{"formula": "amorphous InGaZnO4 of low density (5.24 g/cm³)", "case": "Zn atom (bonded to 5 O; 3.04 Å from the defect) at interstitial H (charge +1; as a hydroxyl; nearest metals Ga at 2.4 Å, Zn at 2.5 Å, In at 2.9 Å, Zn at 2.9 Å and Zn at 3.0 Å)", "xc": "r²SCAN", "remark": "not checked against measurements; a learned potential made the glass; includes a lasting rearrangement of the glass; without the cell's charged background, about 0.2 eV higher per unit of positive charge; with the core hole its sign may differ", "initial-state Zn 1s core-level shift (CLS) from the mean Zn binding energy in the defect-free film [eV]": 0.23, "initial-state Zn 1s core-level binding energy shift relative to the same atom in the defect-free structure [eV]": 0.02}